At the r2SCAN+U level, rhombohedral SrCoF₆ in R3̄m, No. 166 shows a mean atomic volume of 12.2 Å3/atom.
At the Boltzmann equation in r2SCAN level, rhombohedral Sc₂(CN₂)₃ (scandium carbodiimide) in R3̄c, No. 167 shows a r2SCAN BTE coherent share of κ_lat at 300 K of 9.97 %, a r2SCAN Boltzmann-transport lattice thermal conductivity anisotropy (highest/lowest direction) at 300 K of 1.56, a smallest eigenvalue of the κ_L tensor at 300 K (r2SCAN-BTE) of 4.11 W m-1 K-1, an average phonon linewidth-to-frequency ratio at 300 K from the Boltzmann transport equation with r2SCAN of 2.20 % and an avg. lattice thermal conductivity (LTC) at 300 K with the r2SCAN meta-GGA of 4.89 W m-1 K-1.
At the r2SCAN+rVV10 level, tetragonal CuMg₂InS₄ in I4̄2m, No. 121 shows a highest AO figure of merit for longitudinal acoustic waves of 9.80 10⁻¹⁵ s³/kg, a largest Brillouin scattering figure of merit n⁷p²/ρv of 245.1 10⁻⁹ m² s/kg, an orientation-averaged dn/dp of -0.92 10⁻³ per GPa and a maximum stress-optic coefficient of 27.8 per TPa.
According to r2SCAN, with a whole hole, monoclinic Rb₂N₂Cl in C2/m, No. 12 has an absorption cross-section at the first N K-edge peak with a full core hole of 4.207 Mb, a full-core-hole first-peak position in N 1s XAS of 399.1 eV, an energy of the first inflection in the nitrogen K-edge XANES in the full core-hole (FCH) approximation of 398.6 eV and a position of the nitrogen K-edge absorption maximum in the full core-hole (FCH) approximation of 399.1 eV.
At the DFT-r2SCAN level, orthorhombic Fe₅Co₆Ga in Immm, No. 71 shows a net magnetic moment μ of 2.07 μ_B/atom.
At the rev-vdW-DF2 level, rhombohedral SrBi₂Te₄ in R3̄m, No. 166 shows a mean atomic volume of 35.6 Å3/atom.
According to r2SCAN+rVV10, trigonal Ni₃Be₂Si in P3̄m1, No. 164 has a mean atomic volume of 9.4 Å3/atom.
According to r2SCAN with the gap of HSE06, with independent particles, cubic Ca₆VO₈ in Fm3̄m, No. 225 has a thin-film extinction coefficient (k) at λ = 193 nm of 0.35 and a n (film, λ = 193 nm) of 2.04.
At the DFT-r2SCAN level, the (201) surface of ScPtSi in Pnma shows a workfunction of 3.83 eV.
According to DFT-r2SCAN, triclinic Ba₈In₂Ga in P1̄, No. 2 has a modulus of rigidity of 7 GPa and a Young's modulus of 19 GPa.
According to DFT-r2SCAN, a tetragonal Cu₆TaNbS₈(001) slab in P4̄m2, No. 115 has a specific surface energy of 0.50 J m-2.
At the DFT-HSE06 level, tetragonal Cu₂BeSnS₄ in I4̄, No. 82 shows a calculated VBM–CBM gap of 1.77 eV.
At the DFT-HSE06 level, LiSnBr3 in R3c shows a calculated VBM–CBM gap of 3.84 eV.
According to r2SCAN+rVV10, a monoclinic Mg₂CdTe₃(133̄) slab in Cc, No. 9 has a specific surface energy of 0.44 J m-2.
According to DFT-HSE06, weberite-type La₃TaO₇ has an enthalpy of formation of -3.48 eV per atom.
At the DFT-HSE06 level, orthorhombic Hg₃(AsO₄)₂ (mercury(II) orthoarsenate) in Cmce, No. 64 shows a highest Γ-point phonon frequency without LO–TO splitting (HSE06) of 870 cm^-1.